vertical SbI₃/MoSi₂N₄ heterostructure of monolayers | r²SCAN+rVV10 with HSE06 band edges (remark: this method failed a lab check: barrier for holes) | valence band step from SbI₃ to MoSi₂N₄ 0.473 eV
MoSTe on WSSe | r²SCAN+rVV10 with HSE06 band edges (remark: this method failed a lab check: barrier for holes) | valence band step from MoSTe to WSSe -0.444 eV
vertical PtSe₂/PtTeS heterostructure of monolayers | r²SCAN+rVV10 with HSE06 band edges (remark: this method failed a lab check: barrier for holes) | valence band step from PtSe₂ to PtTeS -0.444 eV
vertical PdS₂/HfSSe heterostructure of monolayers | r²SCAN+rVV10 with HSE06 band edges (remark: this method failed a lab check: barrier for holes) | valence band step from PdS₂ to HfSSe 0.032 eV
vertical BiOI/Mo₀.₅W₀.₅Se₂ heterostructure of monolayers | r²SCAN+rVV10 with HSE06 band edges (remark: this method failed a lab check: barrier for holes) | valence band step from BiOI to Mo₀.₅W₀.₅Se₂ 1.373 eV
vertical GaSe/HfNCl heterostructure of monolayers | r²SCAN+rVV10 with HSE06 band edges (remark: this method failed a lab check: barrier for holes) | valence band step from GaSe to HfNCl -1.144 eV
vertical SnS₂/WSe₂ heterostructure of monolayers | r²SCAN+rVV10 with HSE06 band edges (remark: this method failed a lab check: barrier for holes) | valence band step from SnS₂ to WSe₂ 2.087 eV
vertical MoSTe/WSi₂N₄ heterostructure of monolayers | r²SCAN+rVV10 with HSE06 band edges (remark: this method failed a lab check: barrier for holes) | valence band step from MoSTe to WSi₂N₄ -0.992 eV